Computed values

| Formula | Space group | Case | Method | Remark | Result |
|---|---|---|---|---|---|
| ZrSnPtS6 | P3m1 | +1.5% shear strain between [11-20] and [1-100] | r2SCAN+D3(BJ) | - | lowest optical phonon at the zone centre (negative if imaginary) 24.40 cm⁻¹ |
| Ca1 F1 S1 | #12 | on the lattice of BaSF | DFT-PBEsol | without LO-TO splitting | highest zone-center phonon 473 cm⁻¹ |
| Cd1 In2 N4 Si1 | #121 | - | DFT (LDA) | - | lowest optical phonon at the zone centre (negative if imaginary) 120.1 cm⁻¹ |
| Hf2AgCu | P4mm | - | LAK | - | volume 19 Å³ per atom |